CuAg3F8 (space group R-3m) by DFT (r2SCAN) (remark: metallic, and in good metals electrons carry most of the heat) -> bulk over shear modulus 3.90, longitudinal sound speed 4.73 km/s, transverse sound speed 2.07 km/s, mean sound speed 2.34 km/s, Debye temperature 299 K, minimum lattice thermal conductivity 0.91 W/(m K)
NiNb2Ge (space group P2_1/m) by DFT (r2SCAN) (remark: metallic, and in good metals electrons carry most of the heat) -> bulk over shear modulus 2.26, longitudinal sound speed 6.04 km/s, transverse sound speed 3.18 km/s, mean sound speed 3.56 km/s, Debye temperature 425 K, minimum lattice thermal conductivity 1.1 W/(m K)
Sc2BaO4 (space group Pnma) by DFT (r2SCAN) -> bulk over shear modulus 1.89, longitudinal sound speed 6.95 km/s, transverse sound speed 3.87 km/s, mean sound speed 4.31 km/s, Debye temperature 541 K, minimum lattice thermal conductivity 1.5 W/(m K)
Ba3HfZr2O9 (space group P-3m1) by DFT (r2SCAN) -> bulk over shear modulus 1.61, longitudinal sound speed 6.65 km/s, transverse sound speed 3.88 km/s, mean sound speed 4.30 km/s, Debye temperature 522 K, minimum lattice thermal conductivity 1.3 W/(m K)
Cs2AgBiBr6 (space group Fm-3m) by r2SCAN+rVV10 -> bulk over shear modulus 2.53, longitudinal sound speed 2.92 km/s, transverse sound speed 1.49 km/s, mean sound speed 1.67 km/s, Debye temperature 151 K, minimum lattice thermal conductivity 0.30 W/(m K)
WCrF6 (space group R-3) by r2SCAN+U -> bulk over shear modulus 1.28, longitudinal sound speed 3.44 km/s, transverse sound speed 2.12 km/s, mean sound speed 2.34 km/s, Debye temperature 297 K, minimum lattice thermal conductivity 0.78 W/(m K)
AgYTeS (space group R-3m) by r2SCAN+rVV10 -> bulk over shear modulus 3.18, longitudinal sound speed 3.99 km/s, transverse sound speed 1.88 km/s, mean sound speed 2.11 km/s, Debye temperature 214 K, minimum lattice thermal conductivity 0.50 W/(m K)
RuPrSi (space group P4/nmm) by DFT (r2SCAN) (remark: metallic, and in good metals electrons carry most of the heat) -> bulk over shear modulus 1.63, longitudinal sound speed 4.49 km/s, transverse sound speed 2.61 km/s, mean sound speed 2.89 km/s, Debye temperature 312 K, minimum lattice thermal conductivity 0.71 W/(m K)
Nb3S5 (space group P1) by DFT (r2SCAN) (remark: metallic, and in good metals electrons carry most of the heat) -> bulk over shear modulus 1.43, longitudinal sound speed 5.92 km/s, transverse sound speed 3.56 km/s, mean sound speed 3.94 km/s, Debye temperature 444 K, minimum lattice thermal conductivity 1.0 W/(m K)
ScRh2In (space group Fm-3m) by DFT (r2SCAN) (remark: metallic, and in good metals electrons carry most of the heat) -> bulk over shear modulus 2.05, longitudinal sound speed 5.43 km/s, transverse sound speed 2.95 km/s, mean sound speed 3.29 km/s, Debye temperature 386 K, minimum lattice thermal conductivity 0.98 W/(m K)
CrBiSr2O6 (space group C2/m) by r2SCAN+U -> bulk over shear modulus 2.61, longitudinal sound speed 5.79 km/s, transverse sound speed 2.92 km/s, mean sound speed 3.27 km/s, Debye temperature 414 K, minimum lattice thermal conductivity 1.2 W/(m K)
YBa2GeS5 (space group Cmc2_1) by r2SCAN+rVV10 (remark: metallic, and in good metals electrons carry most of the heat) -> bulk over shear modulus 1.81, longitudinal sound speed 4.35 km/s, transverse sound speed 2.45 km/s, mean sound speed 2.73 km/s, Debye temperature 273 K, minimum lattice thermal conductivity 0.58 W/(m K)
Pt3RhSr2 (space group R-3m) by DFT (r2SCAN) (remark: metallic, and in good metals electrons carry most of the heat) -> bulk over shear modulus 2.16, longitudinal sound speed 4.16 km/s, transverse sound speed 2.23 km/s, mean sound speed 2.49 km/s, Debye temperature 274 K, minimum lattice thermal conductivity 0.66 W/(m K)
ZnRh4ZrSc2 (space group R-3m) by DFT (r2SCAN) (remark: metallic, and in good metals electrons carry most of the heat) -> bulk over shear modulus 2.69, longitudinal sound speed 5.38 km/s, transverse sound speed 2.68 km/s, mean sound speed 3.01 km/s, Debye temperature 356 K, minimum lattice thermal conductivity 0.94 W/(m K)
PrNiO3 (space group R-3c) by r2SCAN+U (remark: metallic, and in good metals electrons carry most of the heat) -> bulk over shear modulus 2.10, longitudinal sound speed 6.34 km/s, transverse sound speed 3.42 km/s, mean sound speed 3.82 km/s, Debye temperature 509 K, minimum lattice thermal conductivity 1.5 W/(m K)
GaCu2RhSc4 (space group R-3m) by DFT (r2SCAN) (remark: metallic, and in good metals electrons carry most of the heat) -> bulk over shear modulus 2.24, longitudinal sound speed 5.37 km/s, transverse sound speed 2.84 km/s, mean sound speed 3.17 km/s, Debye temperature 365 K, minimum lattice thermal conductivity 0.92 W/(m K)
MoMg2O4 (space group P4_122) by r2SCAN+U -> bulk over shear modulus 2.30, longitudinal sound speed 7.37 km/s, transverse sound speed 3.86 km/s, mean sound speed 4.32 km/s, Debye temperature 574 K, minimum lattice thermal conductivity 1.7 W/(m K)
Zr4PtZn (space group I422) by DFT (r2SCAN) (remark: metallic, and in good metals electrons carry most of the heat) -> bulk over shear modulus 5.07, longitudinal sound speed 4.29 km/s, transverse sound speed 1.69 km/s, mean sound speed 1.92 km/s, Debye temperature 210 K, minimum lattice thermal conductivity 0.58 W/(m K)
Cu2Fe5(PO4)6 (space group P-1) by r2SCAN+U -> bulk over shear modulus 1.98, longitudinal sound speed 7.14 km/s, transverse sound speed 3.92 km/s, mean sound speed 4.37 km/s, Debye temperature 584 K, minimum lattice thermal conductivity 1.7 W/(m K)
Cs3SbS3 (space group P2_13) by r2SCAN+rVV10 -> bulk over shear modulus 2.41, longitudinal sound speed 2.46 km/s, transverse sound speed 1.27 km/s, mean sound speed 1.43 km/s, Debye temperature 126 K, minimum lattice thermal conductivity 0.25 W/(m K)
C4H4Br2CuN8O6 (space group P2_1/c) by r2SCAN+rVV10 -> bulk over shear modulus 1.80, longitudinal sound speed 4.46 km/s, transverse sound speed 2.52 km/s, mean sound speed 2.80 km/s, Debye temperature 370 K, minimum lattice thermal conductivity 1.0 W/(m K)
Pd5V4 (space group I4/mmm) by DFT (r2SCAN) (remark: metallic, and in good metals electrons carry most of the heat) -> bulk over shear modulus 2.43, longitudinal sound speed 5.21 km/s, transverse sound speed 2.69 km/s, mean sound speed 3.01 km/s, Debye temperature 368 K, minimum lattice thermal conductivity 0.99 W/(m K)
Ga5RhHf (space group P4/mmm) by DFT (r2SCAN) (remark: metallic, and in good metals electrons carry most of the heat) -> bulk over shear modulus 2.42, longitudinal sound speed 4.57 km/s, transverse sound speed 2.36 km/s, mean sound speed 2.64 km/s, Debye temperature 308 K, minimum lattice thermal conductivity 0.79 W/(m K)
Al2GaCu2Ba (space group Cmcm) by DFT (r2SCAN) (remark: metallic, and in good metals electrons carry most of the heat) -> bulk over shear modulus 1.41, longitudinal sound speed 5.03 km/s, transverse sound speed 3.04 km/s, mean sound speed 3.36 km/s, Debye temperature 375 K, minimum lattice thermal conductivity 0.87 W/(m K)